First-principles data

wurtzite Al0.83Sc0.17N with La on 4.17% of the cation sites (stress-free, one quasi-random Al38Sc8La2N48 cell) was studied in r2SCAN+rVV10, where its mean Bader charge of Al equals 2.49 e, its mean Bader charge of La equals 1.78 e, its mean Bader charge of Sc equals 1.88 e and its mean Bader charge of N equals -2.36 e. tetragonal (P42/nmc) HfO2 with Al on 6.25% of the cation sites and compensating vacancies on 1.56% of the O sites (clamped to the polar phase's (001) plane at +2% biaxial strain, in its own lowest orientation, one quasi-random Hf30Al2O63 cell) was studied in r2SCAN+rVV10 (remark: the tetragonal cell is distorted, and is tetragonal only on average), where its mean Bader charge of Al equals 2.58 e, its mean Bader charge of Hf equals 2.73 e and its mean Bader charge of O equals -1.38 e. Within r2SCAN+rVV10, Mg-Zr co-doped wurtzite AlN with 16.7% Mg and 16.7% Zr on the cation sites (film orientation (0001), +3% biaxial strain, Al₃₂Mg₈Zr₈N₄₈ simulation cell, one quasi-random structure) is found to have a mean Bader charge of Al of 2.49 e, a mean Bader charge of Mg of 1.70 e, a mean Bader charge of Zr of 2.31 e and a mean Bader charge of N of -2.33 e. wurtzite Al0.67Sc0.33N with La on 8.33% of the cation sites (stress-free, one quasi-random Al28Sc16La4N48 cell) was studied in r2SCAN+rVV10, where its mean Bader charge of Al equals 2.49 e, its mean Bader charge of Sc equals 1.87 e, its mean Bader charge of La equals 1.79 e and its mean Bader charge of N equals -2.22 e. Within r2SCAN+rVV10, Al₀.₈₃Sc₀.₁₇N in the flat-layer P6_3/mmc-type hexagonal structure (planarity imposed), 16.7% of cation sites occupied by Gd (relaxed lattice parameters and positions (zero stress), one Al₃₂Sc₈Gd₈N₄₈ SQS, no configurational averaging) is found to have a mean Bader charge of Al of 2.50 e, a mean Bader charge of Gd of 1.85 e, a mean Bader charge of Sc of 1.89 e and a mean Bader charge of N of -2.29 e. indium-doped zinc blende Al₀.₇₅Sc₀.₂₅N, 4.17 at.% on the cation sublattice (relaxed lattice parameters and positions (zero stress), one Al₃₄Sc₁₂In₂N₄₈ SQS, no configurational averaging) was studied in r2SCAN+rVV10, where its mean Bader charge of Al equals 2.48 e, its mean Bader charge of Sc equals 1.87 e, its mean Bader charge of In equals 1.48 e and its mean Bader charge of N equals -2.29 e. orthorhombic Pca2_1 Hf₀.₅Zr₀.₅O₂ with Al and Ge on 6.25% and 3.12% of the cation sites and compensating V_O on 1.56% of the O sites (relaxed lattice parameters and positions (zero stress), one Zr₁₅Hf₁₄Al₂GeO₆₃ SQS, no configurational averaging) was studied in r2SCAN+rVV10, where its mean Bader charge of Al equals 2.59 e, its mean Bader charge of Hf equals 2.73 e, its mean Bader charge of Zr equals 2.69 e, its mean Bader charge of Ge equals 2.56 e and its mean Bader charge of O equals -1.37 e. Al₀.₇₅Sc₀.₂₅N in the flat-layer P6_3/mmc-type hexagonal structure (planarity imposed), 8.33% of cation sites occupied by B (epitaxial constraint: wurtzite-phase (0001), biaxial strain +2%, single quasirandom configuration, Al₃₂Sc₁₂B₄N₄₈) was studied in r2SCAN+rVV10, where its mean Bader charge of Al equals 2.51 e, its mean Bader charge of B equals 2.25 e, its mean Bader charge of Sc equals 1.87 e and its mean Bader charge of N equals -2.33 e. Within r2SCAN+rVV10, calcium and zirconium co-doped Al₀.₇₅Sc₀.₂₅N, rocksalt phase, at 4.17% and 4.17% of the cation sites, respectively (relaxed lattice parameters and positions (zero stress), one Al₃₂Sc₁₂Zr₂Ca₂N₄₈ SQS, no configurational averaging) is found to have a mean Bader charge of Al of 2.52 e, a mean Bader charge of Sc of 1.89 e, a mean Bader charge of Ca of 1.36 e, a mean Bader charge of Zr of 2.39 e and a mean Bader charge of N of -2.31 e. Within r2SCAN+rVV10, indium-doped wurtzite Al₀.₈₃Sc₀.₁₇N (2.08% of cation sites) (relaxed lattice parameters and positions (zero stress), one Al₃₉Sc₈InN₄₈ SQS, no configurational averaging) is found to have a mean Bader charge of Al of 2.50 e, a mean Bader charge of In of 1.52 e, a mean Bader charge of Sc of 1.89 e and a mean Bader charge of N of -2.37 e. AlN in the flat-layer P6_3/mmc-type hexagonal structure (planarity imposed), 41.7% of cation sites occupied by Sc (epitaxial constraint: wurtzite-phase (0001), biaxial strain -2%, single quasirandom configuration, Al₂₈Sc₂₀N₄₈) was studied in r2SCAN+rVV10, where its mean Bader charge of Al equals 2.51 e, its mean Bader charge of Sc equals 1.84 e and its mean Bader charge of N equals -2.23 e. Within r2SCAN+rVV10, Mg-Si co-doped wurtzite Al₀.₆₇Sc₀.₃₃N with 4.17% Mg and 4.17% Si on the cation sites (relaxed lattice parameters and positions (zero stress), one Al₂₈Sc₁₆Si₂Mg₂N₄₈ SQS, no configurational averaging) is found to have a mean Bader charge of Al of 2.49 e, a mean Bader charge of Sc of 1.88 e, a mean Bader charge of Si of 3.12 e, a mean Bader charge of Mg of 1.69 e and a mean Bader charge of N of -2.28 e. Within r2SCAN+rVV10, Zn-Zr co-doped wurtzite AlN with 16.7% Zn and 16.7% Zr on the cation sites (film orientation (0001), -1% biaxial strain, Al₃₂Zn₈Zr₈N₄₈ simulation cell, one quasi-random structure) is found to have a mean Bader charge of Al of 2.50 e, a mean Bader charge of Zn of 1.09 e, a mean Bader charge of Zr of 2.29 e and a mean Bader charge of N of -2.23 e. Within r2SCAN+rVV10, (Mg, Si) co-doped layered hexagonal AlN with 8.33% Mg and 8.33% Si on the cation sites, layers held flat (relaxed lattice parameters and positions (zero stress), one Al₄₀Mg₄Si₄N₄₈ SQS, no configurational averaging) is found to have a mean Bader charge of Al of 2.53 e, a mean Bader charge of Mg of 1.71 e, a mean Bader charge of Si of 3.16 e and a mean Bader charge of N of -2.51 e. Within r2SCAN+rVV10, rock salt Al0.67Sc0.33N with La on 4.17% of the cation sites (stress-free, one quasi-random Al30Sc16La2N48 cell) is found to have a mean Bader charge of Al of 2.51 e, a mean Bader charge of Sc of 1.90 e, a mean Bader charge of La of 1.75 e and a mean Bader charge of N of -2.27 e. AlN in the flat-layer P6_3/mmc-type hexagonal structure (planarity imposed), 33.3% of cation sites occupied by Gd (epitaxial constraint: wurtzite-phase (0001), biaxial strain 0%, single quasirandom configuration, Al₃₂Gd₁₆N₄₈) was studied in r2SCAN+rVV10, where its mean Bader charge of Al equals 2.48 e, its mean Bader charge of Gd equals 1.85 e and its mean Bader charge of N equals -2.27 e. wurtzite-phase Al₀.₇₅Sc₀.₂₅N in which phosphorus occupies 4.17% of the anion positions (relaxed lattice parameters and positions (zero stress), one Al₃₆Sc₁₂P₂N₄₆ SQS, no configurational averaging) was studied in r2SCAN+rVV10, where its mean Bader charge of Al equals 2.49 e, its mean Bader charge of Sc equals 1.89 e, its mean Bader charge of N equals -2.34 e and its mean Bader charge of P equals -2.18 e. lutetium-doped wurtzite AlN (4.17% of cation sites) (relaxed lattice parameters and positions (zero stress), one Al₄₆Lu₂N₄₈ SQS, no configurational averaging) was studied in r2SCAN+rVV10, where its mean Bader charge of Al equals 2.50 e, its mean Bader charge of Lu equals 1.93 e and its mean Bader charge of N equals -2.48 e. Within r2SCAN+rVV10, zincblende Al₀.₆₇Sc₀.₃₃N with 4.17% of the cations replaced by Be and 4.17% of the anions by O (relaxed lattice parameters and positions (zero stress), one Al₃₀Sc₁₆Be₂N₄₆O₂ SQS, no configurational averaging) is found to have a mean Bader charge of Al of 2.48 e, a mean Bader charge of Sc of 1.87 e, a mean Bader charge of Be of 1.73 e, a mean Bader charge of N of -2.28 e and a mean Bader charge of O of -1.60 e. Within r2SCAN+rVV10, Be-Si co-doped wurtzite AlN with 4.17% Be and 4.17% Si on the cation sites (relaxed lattice parameters and positions (zero stress), one Al₄₄Be₂Si₂N₄₈ SQS, no configurational averaging) is found to have a mean Bader charge of Al of 2.50 e, a mean Bader charge of Be of 1.73 e, a mean Bader charge of Si of 3.15 e and a mean Bader charge of N of -2.50 e. (Mg, Hf)-codoped wurtzite AlN (12.5% and 12.5% of cation sites, respectively) with the dopants ordered into continuous columns parallel to c (Al₃₆Mg₆Hf₆N₄₈ periodic cell, no epitaxial constraint, relaxed lattice) was studied in r2SCAN+rVV10, where its mean Bader charge of Al equals 2.50 e, its mean Bader charge of Hf equals 2.35 e, its mean Bader charge of Mg equals 1.70 e and its mean Bader charge of N equals -2.38 e. Within r2SCAN+rVV10, rock salt Al0.67Sc0.33N with Gd on 16.7% of the cation sites (stress-free, one quasi-random Al24Sc16Gd8N48 cell) is found to have a mean Bader charge of Al of 2.50 e, a mean Bader charge of Sc of 1.89 e, a mean Bader charge of Gd of 1.86 e and a mean Bader charge of N of -2.19 e. Within r2SCAN+rVV10, antipolar Pbca ZrO₂ co-doped with 3.12% Al and 3.12% Gd on the cation sublattice and charge-compensated by 1.56% vacancies on the O sublattice (relaxed lattice parameters and positions (zero stress), one Zr₃₀AlGdO₆₃ SQS, no configurational averaging) is found to have a mean Bader charge of Al of 2.59 e, a mean Bader charge of Zr of 2.69 e, a mean Bader charge of Gd of 2.21 e and a mean Bader charge of O of -1.35 e. wurtzite AlN with Ca on 16.7% of the cation sites and Ti on 16.7% of the cation sites (stress-free, one quasi-random Al32Ca8Ti8N48 cell) was studied in r2SCAN+rVV10, where its mean Bader charge of Al equals 2.49 e, its mean Bader charge of Ca equals 1.43 e, its mean Bader charge of Ti equals 2.02 e and its mean Bader charge of N equals -2.23 e.